DFT results

At the HSE06 ΔSCF on r2SCAN+rVV10 geometries level, a C atom (in C5H13O2Si; bonded to 3 H and O; 3.2 Å above the adsorbate-free surface's top heavy atom) of the adsorbed product of the step N-H* + Si(nPr)(OMe)3 → N-Si(nPr)(OMe)2* + MeOH on β-Si3N4(0001) with 6.0 NH2 and 6.0 NH per nm² (coverage 0.67 per nm²) (remark: not checked against measurements; the product may have lower forms) shows a core-level C 1s binding-energy shift (relative to C bonded to 3 H and O in gaseous Si(nPr)(OMe)3) of -1.11 eV. At the HSE06-D3(BJ)//r2SCAN+rVV10 level, Ge2H6 adsorbed on adsorbate-free Si0.5Ge0.5(100) with p(2×2) dimer buckling (1.22 nm² periodic slab model) (remark: not checked against measurements; one random arrangement of the alloy) shows an energy change on adsorption of the intact molecule (negative if bound) of -0.90 eV. At the r2SCAN on HSE06 geometries level, Si on Al's site next to a vacancy of Al in alpha-Al2O3 in R-3c (charge -1, spin 1/2, about C1 symmetry, nucleus: Al with 6 O at 1.86 to 1.94 Å, 1.89 Å from the atom with the most spin) (remark: the isotropic part lacks core polarization) shows a ²⁷Al Fermi contact coupling A_iso of -18.8 MHz and a b(²⁷Al) = (A∥ − A_iso)/2 of 0.87 MHz. At the r2SCAN-D4/SMD//B3LYP-D4 level, the Si–N scission of a water-solvated silicon nitride cluster (Si(OH)3-NHSiH3) by H3PO4 in combination with the H3O⁺ cation (microsolvated by 3 additional H2O, c(preassociated etchant) = 1 mol/L, associative path) (remark: this method missed its lab check; ωB97M-V's Si-N barriers are far below those from measured etch rates) shows an effective activation Gibbs energy at 25 °C (maximum rise above the lowest preceding minimum, reactants included) of 26.5 kJ mol⁻¹ and a lg(k/s⁻¹) per bond from Eyring theory at 25 °C and c(preassociated etchant) = 1 mol/L of 8.1. At the HSE06 ΔSCF level, a Ga atom (bonded to 1 H at 1.53 Å and 3 N at 1.97 to 1.99 Å; 0.7 Å into the Al0.25Ga0.75N from the interface at the metal face (0001) of Al0.25Ga0.75N) in a stack of SiO2/Al0.25Ga0.75N system (polar Al0.25Ga0.75N orientations) (remark: atoms' shifts narrowly missed their lab check; one small model of the interface) shows a Ga 2p chemical shift from the average binding energy in the bulk-like region of the Al0.25Ga0.75N of -0.43 eV. At the rev-vdW-DF2//r2SCAN+rVV10 level, the reaction Mo(cht)(CO)3 → Mo(cht)(CO)2* + CO* (Mo(cht)(CO)3 = tricarbonyl(cycloheptatriene)molybdenum) on bare TiN(100) (1.16 nm² cell) (remark: r2SCAN+rVV10 missed its lab check on barriers; the adsorbed molecule has a nearly broken bond) shows an energy barrier with respect to the adsorbed state of 1.27 eV. According to rev-vdW-DF2, the band of the O-H stretch of OH bonded to Hf and Si (one mode per cell) at the reacting site before the step O-H* + (O)2HfCl2* → (O)3HfCl* + HCl (earlier: HfCl4 binds at O-H and loses Cl as HCl, then the grafted group loses Cl as HCl to another O-H) on amorphous SiO2 with a surface OH density of 4.1 nm⁻² (slab model with a cell area of 1.5 nm²) (remark: such values missed their lab check in r2SCAN+rVV10; one small patch, and a learned potential made the glass) has a wave number (harmonic) of 3505 cm⁻¹. According to HSE06 on r2SCAN geometries, an In atom (neighbours O at 2.11, 2.12, 2.14, 2.19, 2.24 and 2.36 Å; nearest metal Ga at 3.00 Å; 5.23 Å from the defect) at an O vacancy (charge +1; the missing O was bonded to 1 In and 2 Zn; nearest metals Zn at 1.7 Å, In at 2.2 Å, Zn at 2.3 Å, Zn at 3.7 Å and In at 4.0 Å) in amorphous InGaZnO4 of low density (5.24 g/cm³) (remark: not checked against measurements; a learned potential made the glass; this method's Ga and In couplings were 30 to 70% too small in two measured radicals; the isotropic part lacks core polarization; this form is never the stable one in HSE06) has an isotropic ¹¹⁵In HFCC of 95.0 MHz, a ¹¹⁵In A-tensor principal value (smallest by absolute value) of 90.0 MHz, a ¹¹⁵In hyperfine interaction along the principal axis of second-strongest coupling of 91.0 MHz and a principal ¹¹⁵In hyperfine coupling constant of greatest magnitude of 105 MHz. According to DD-r2SCAN, Al on C's site next to interstitial H in C in Fd-3m (in its lowest form at each charge) (remark: the pair may not be bound) has a lowest principal value of the elastic dipole tensor for q = -1, EF = E_VBM (positive = expansive) of 32.0 eV, a middle of the three eigenvalues of the elastic dipole P, charge state q = -1, Fermi level pinned at the VBM, P > 0 for expansion of 35.4 eV and a P1 in the -1 charge state for EF = Ev (elastic dipole principal values ordered P1 ≥ P2 ≥ P3, positive for dilatation of the crystal) of 65.3 eV. At the DFT-r2SCAN level, wurtzite AlN containing 8.33 at.% scandium relative to total cations (stress-free, Al44Sc4N48 SQS supercell, one configuration, monodomain) shows a piezoelectric stress coefficient e33 of 1.69 C/m², a piezoelectric stress coefficient e31 of -0.62 C/m², a piezoelectric stress coefficient e15 of -0.28 C/m² and an e31,f piezoelectric coefficient of a substrate-clamped film of -1.21 C/m². At the ωB97M-V//ωB97X-D3(BJ) level, the gas-phase dissociative ionization e⁻ + RhCp(C2H4)(CO) → Rh(C2H4)(CO)⁺ + Cp + 2 e⁻ (remark: not checked against measurements; a ground state's spin is unsure) shows a thermodynamic threshold (T = 0 K) of 10.76 eV. At the r2SCAN-D4//ωB97X-D3(BJ) level, gaseous SiMe3(OPh) (name: trimethyl(phenoxy)silane) (remark: not checked against measurements) shows a vertical IP of 8.32 eV and an adiabatic IE of 7.71 eV. At the DFT-r2SCAN level, HfO2 (polar orthorhombic, No. 29) doped with Gd on 6.25% of cation sites and F on 3.12% of anion sites (fully relaxed Hf30Gd2O62F2 supercell, one special quasi-random structure) (remark: not checked against measurements) shows a ⟨ε∞⟩ of 4.61. At the transition-state theory with Eckart tunneling on r2SCAN-D4//ωB97X-D3(BJ) level, the gas-phase ligand-exchange reaction TiI4 + Si2H6 → TiHI3 + SiH3SiH2I (remark: not checked against measurements) shows a log₁₀[k∞(100 °C)/(cm³ molec⁻¹ s⁻¹)] of -29.9, a log₁₀[k∞(200 °C)/(cm³ molec⁻¹ s⁻¹)] of -26.6, a log₁₀[k∞(300 °C)/(cm³ molec⁻¹ s⁻¹)] of -24.4 and a log₁₀[k∞(400 °C)/(cm³ molec⁻¹ s⁻¹)] of -22.9. At the PW6B95-D3(BJ)//ωB97X-D3(BJ) level, the gas-phase reaction Hf(CH3O)3Cp + cyclo[NHSiH2NHSiH2] → Hf(NHSiH2NHSiH2(cyclo[CHCHCHCHCH]))(CH3O)3 (second reactant: a molecular model of a silazane ring of two Si; surface modeled: silicon nitride) (remark: not checked against measurements; another of the model's groups binds in the highest saddle, which may lie too low; a structure keeps a stray imaginary mode) shows an activation enthalpy at 298 K relative to the separated reactants on the singlet surface of 53.4 kJ mol⁻¹. At the PBEsol on r2SCAN geometries level, the midpoint of the slip by 1/2[1-11] on (110) in a random bcc W0.75Re0.25 alloy (without segregation) (remark: not checked against measurements) shows a generalized stacking-fault energy γ_GSF of 1384 mJ/m².